Simulation summary

Calculations on the F$_{\mathrm{O}}$–Y$_{\mathrm{Hf}}$ pair in monoclinic HfO$_{2}$ [No. 14] (charge +1, spin 1/2, on the O site with 3 Hf at a mean 2.08 Å, about C1 symmetry, nucleus: O with 3 Hf at 2.06 to 2.17 Å, 2.51 Å from the atom with the most spin) with HSE06 yield an isotropic part of the ¹⁷O hyperfine tensor of -29.4 MHz, an anisotropic ¹⁷O hyperfine coupling constant b (A∥ = a + 2b) of -29.2 MHz, a ¹⁷O nuclear quadrupole coupling e²Qq/h of -2.83 MHz, an EFG asymmetry parameter η of 0.38, a spin density integrated over the atom's Voronoi cell of 0.176 electrons and a local s-channel spin population (PAW-sphere projection) of 0.005 electrons. With HSE06, we obtain for C on Al's site next to a vacancy of Al in alpha-Al2O3 [R-3c] (charge +2, spin 2, about C1 symmetry, nucleus: O with 4 Al at 1.87 to 2.00 Å, 9.22 Å from the atom with the most spin) (remark: the ground state is unsure) an isotropic part of the ¹⁷O hyperfine tensor of -7.36 MHz, an anisotropic ¹⁷O hyperfine coupling constant b (A∥ = a + 2b) of -6.33 MHz, a ¹⁷O nuclear quadrupole coupling e²Qq/h of 3.24 MHz, an EFG asymmetry parameter η of 0.69, a spin density integrated over the atom's Voronoi cell of 0.146 electrons and a local s-channel spin population (PAW-sphere projection) of 0.005 electrons. With HSE06, we obtain for the Sr$_{\mathrm{Hf}}$–H$_{\mathrm{i}}$ pair in ordered Hf$_{0.5}$Zr$_{0.5}$O$_{2}$ [No. 7] (polar orthorhombic phase, Hf and Zr in alternate (001) planes, charge 0, spin 1/2, about C1 symmetry, nucleus: O with 1 O at 2.08 Å, 2 Zr at 2.21 to 2.31 Å and 2 Hf at 2.23 to 2.24 Å, 2.08 Å from the atom with the most spin) (remark: this charge is never the stable one) an isotropic part of the ¹⁷O hyperfine tensor of -73.8 MHz, an anisotropic ¹⁷O hyperfine coupling constant b (A∥ = a + 2b) of -58.9 MHz, a ¹⁷O nuclear quadrupole coupling e²Qq/h of -5.38 MHz, an EFG asymmetry parameter η of 0.32, a spin density integrated over the atom's Voronoi cell of 0.357 electrons and a local s-channel spin population (PAW-sphere projection) of 0.011 electrons. Calculations on the Ta$_{\mathrm{Zr}}$–H$_{\mathrm{i}}$ pair in monoclinic ZrO$_{2}$ (charge +1, spin 1/2, about C1 symmetry, nucleus: O with 1 H at 1.92 Å, 1 Ta at 2.06 Å and 2 Zr at 2.10 to 2.17 Å, 2.06 Å from the atom with the most spin) with PBEsol on HSE06 geometries (remark: this charge is never the stable one) yield an isotropic part of the ¹⁷O hyperfine tensor of 4.06 MHz, an anisotropic ¹⁷O hyperfine coupling constant b (A∥ = a + 2b) of -2.20 MHz, a ¹⁷O nuclear quadrupole coupling e²Qq/h of -1.57 MHz and a spin density integrated over the atom's Voronoi cell of 0.034 electrons. Calculations on N on O's site next to Ti on In's site in bixbyite In2O3 [Ia-3] (charge +3, spin 1/2, on the In site with 6 O at a mean 2.19 Å, about C1 symmetry, nucleus: O with 1 N at 1.34 Å and 1 Ti at 1.98 Å, 1.34 Å from the atom with the most spin) with r²SCAN on HSE06 geometries (remark: in a test radical the isotropic part was over 25% off the all-electron value) yield an isotropic part of the ¹⁷O hyperfine tensor of -41.1 MHz and an anisotropic ¹⁷O hyperfine coupling constant b (A∥ = a + 2b) of -45.0 MHz. Calculations on the Sn$_{\mathrm{Si}}$–Sn$_{\mathrm{Si}}$ pair in alpha-quartz SiO$_{2}$ [No. 154] (charge -1, spin 1/2, about C1 symmetry, nucleus: O with 1 Si at 1.59 Å and 1 Sn at 1.95 Å, 3.04 Å from the atom with the most spin) with r²SCAN on HSE06 geometries (remark: a lower, rearranged state exists; in a test radical the isotropic part was over 25% off the all-electron value) yield an isotropic part of the ¹⁷O hyperfine tensor of -20.1 MHz and an anisotropic ¹⁷O hyperfine coupling constant b (A∥ = a + 2b) of -2.03 MHz. With PBEsol on HSE06 geometries, we obtain for the Ca$_{\mathrm{Y}}$–H$_{\mathrm{i}}$ pair in cubic Y$_{2}$O$_{3}$ [No. 206] (charge -1, spin 1/2, on the Y site with 6 O at a mean 2.28 Å, about C1 symmetry, nucleus: O with 4 Y at 2.25 to 2.32 Å, 2.76 Å from the atom with the most spin) (remark: this charge is never the stable one) an isotropic part of the ¹⁷O hyperfine tensor of -5.25 MHz, an anisotropic ¹⁷O hyperfine coupling constant b (A∥ = a + 2b) of -4.59 MHz, a ¹⁷O nuclear quadrupole coupling e²Qq/h of -0.75 MHz and a spin density integrated over the atom's Voronoi cell of 0.028 electrons. Calculations on vanadium (V, which isn't a vacancy) on Hf's site in HfSiO4 [I41/amd] (charge -2, spin 3/2, about C2v symmetry, nucleus: O with 1 Si at 1.60 Å, 1 Hf at 2.16 Å and 1 V at 2.22 Å, 2.22 Å from the atom with the most spin, mean of 2 alike) with HSE06 yield an isotropic part of the ¹⁷O hyperfine tensor of -5.79 MHz, an anisotropic ¹⁷O hyperfine coupling constant b (A∥ = a + 2b) of -0.60 MHz, a ¹⁷O nuclear quadrupole coupling e²Qq/h of -2.78 MHz, an EFG asymmetry parameter η of 0.78, a spin density integrated over the atom's Voronoi cell of 0.028 electrons and a local s-channel spin population (PAW-sphere projection) of 0.002 electrons. With r²SCAN on HSE06 geometries, we obtain for Ir on Ga's site in InGaZnO4 [P2/m] (Ga and Zn ordered in rows, charge 0, spin 1, about Cs symmetry, nucleus: O with 2 Zn at 1.96 Å, 1 Ga at 2.04 Å and 1 Ir at 2.10 Å, 2.1 Å from the atom with the most spin) (remark: in a test radical the isotropic part was over 25% off the all-electron value) an isotropic part of the ¹⁷O hyperfine tensor of -55.6 MHz and an anisotropic ¹⁷O hyperfine coupling constant b (A∥ = a + 2b) of -8.37 MHz. Calculations on the point defect Pd$_{\mathrm{Ga}}$ in beta-Ga$_{2}$O$_{3}$ [No. 12] (charge -1, spin 1, on the Ga site with 6 O at a mean 2.00 Å, about Cs symmetry, nucleus: O with 2 Ga at 1.80 to 1.89 Å and 1 Pd at 2.16 Å, 2.16 Å from the atom with the most spin, mean of 2 alike) with DD-PBE0 on HSE06 geometries yield an isotropic part of the ¹⁷O hyperfine tensor of -35.9 MHz, an anisotropic ¹⁷O hyperfine coupling constant b (A∥ = a + 2b) of -8.88 MHz, a ¹⁷O nuclear quadrupole coupling e²Qq/h of 4.44 MHz and a spin density integrated over the atom's Voronoi cell of 0.099 electrons. With r²SCAN on HSE06 geometries, we obtain for the point defect Sc$_{\mathrm{Ge}}$ in rutile GeO$_{2}$ (charge 0, spin 1/2, about Cs symmetry, nucleus: O with 2 Ge at 1.82 to 1.84 Å and 1 Sc at 2.02 Å, 2.86 Å from the atom with the most spin, mean of 2 alike) (remark: in a test radical the isotropic part was over 25% off the all-electron value) an isotropic part of the ¹⁷O hyperfine tensor of -3.73 MHz and an anisotropic ¹⁷O hyperfine coupling constant b (A∥ = a + 2b) of -4.41 MHz. With PBEsol on HSE06 geometries, we obtain for the N$_{\mathrm{O}}$–Zr$_{\mathrm{La}}$ pair in hexagonal La$_{2}$O$_{3}$ (charge +3, spin 1/2, on the O site with 4 La at a mean 2.39 Å, about C1 symmetry, nucleus: O with 1 Zr at 2.14 Å and 4 La at 2.70 to 2.94 Å, 2.73 Å from the atom with the most spin) an isotropic part of the ¹⁷O hyperfine tensor of -6.05 MHz, an anisotropic ¹⁷O hyperfine coupling constant b (A∥ = a + 2b) of -4.99 MHz, a ¹⁷O nuclear quadrupole coupling e²Qq/h of 1.04 MHz and a spin density integrated over the atom's Voronoi cell of 0.032 electrons. With PBEsol on HSE06 geometries, we obtain for the point defect Os$_{\mathrm{Sn}}$ in rutile SnO$_{2}$ [No. 136] (charge +1, spin 3/2, about D2h symmetry, nucleus: O with 1 Os at 1.98 Å and 2 Sn at 2.12 Å, 1.98 Å from the atom with the most spin, mean of 2 alike) an isotropic part of the ¹⁷O hyperfine tensor of -0.24 MHz, an anisotropic ¹⁷O hyperfine coupling constant b (A∥ = a + 2b) of -4.13 MHz, a ¹⁷O nuclear quadrupole coupling e²Qq/h of 6.05 MHz and a spin density integrated over the atom's Voronoi cell of 0.126 electrons. Calculations on the B$_{\mathrm{Mg}}$–Li$_{\mathrm{Mg}}$ pair in cubic MgO [No. 225] (charge -1, spin 1/2, about Cs symmetry, nucleus: O with 5 Mg at 1.96 to 2.05 Å, 2.75 Å from the atom with the most spin) with r²SCAN on HSE06 geometries (remark: in a test radical the isotropic part was over 25% off the all-electron value) yield an isotropic part of the ¹⁷O hyperfine tensor of -47.3 MHz and an anisotropic ¹⁷O hyperfine coupling constant b (A∥ = a + 2b) of -4.95 MHz.